First-principles data

Al8SbAs7 (F-43m), Sn-for-As substitution, ordered alloy, 24g site, 4 Al neighbours at a mean 2.47 Å; HSE; Sn–Al nearest-neighbour bond length for charge +1 2.61 Å; off-center distance of the Sn dopant, charge state +1 0.23 Å; Sn–Al nearest-neighbour bond length for charge 0 2.60 Å; off-center distance of the Sn dopant, charge state 0 0.11 Å; Sn–Al nearest-neighbour bond length for charge -1 2.55 Å; off-center distance of the Sn dopant, charge state -1 0.02 Å
Al2SbAs (P-4m2), Sn on As's site, an ordered alloy; DD-RSH-CAM; Sn–Al nearest-neighbour bond length for charge +1 2.67 Å; off-center distance of the Sn dopant, charge state +1 0.05 Å; Sn–Al nearest-neighbour bond length for charge 0 2.61 Å; off-center distance of the Sn dopant, charge state 0 0.10 Å